{"compound": "Ga2Al3SI9", "space_group": "P1, no. 1", "method": "r2SCAN with the gap of HSE06, with independent particles", "film's extinction coefficient k at 193 nm": 1.16, "film's refractive index n at 193 nm": 2.17}
{"compound": "HfTiVO6", "space_group": "P42nm", "method": "r2SCAN+U with the gap of HSE06, with independent particles", "film's extinction coefficient k at 193 nm": 1.25, "film's refractive index n at 193 nm": 2.13}
{"compound": "thallous fluoride", "space_group": "Fm-3m, no. 225", "method": "r2SCAN with the gap of HSE06, with independent particles", "film's extinction coefficient k at 193 nm": 1.07, "film's refractive index n at 193 nm": 2.14}
{"compound": "GaAlSe2Br2", "space_group": "Pm, no. 6", "method": "r2SCAN with the gap of HSE06, with independent particles", "film's extinction coefficient k at 193 nm": 1.28, "film's refractive index n at 193 nm": 2.69}
{"compound": "TlGa3Al4I16", "space_group": "P2, no. 3", "method": "r2SCAN with the gap of HSE06, with independent particles", "film's extinction coefficient k at 193 nm": 1.11, "film's refractive index n at 193 nm": 2.16}
{"compound": "Pt3Ge2Te", "space_group": "Pnma, no. 62", "method": "r2SCAN, with independent particles", "film's extinction coefficient k at 193 nm": 2.06, "film's refractive index n at 193 nm": 1.56, "thickness for an optical density of 3 at 193 nm [nm]": 53}
{"compound": "Ba4RuH10", "space_group": "Cmmm, no. 65", "method": "r2SCAN with the gap of HSE06, with independent particles", "film's extinction coefficient k at 193 nm": 0.88, "film's refractive index n at 193 nm": 2.23}
{"compound": "BaRe2O6", "space_group": "Pbam", "method": "r2SCAN, with independent particles", "film's extinction coefficient k at 193 nm": 0.46, "film's refractive index n at 193 nm": 1.70, "thickness for an optical density of 3 at 193 nm [nm]": 230}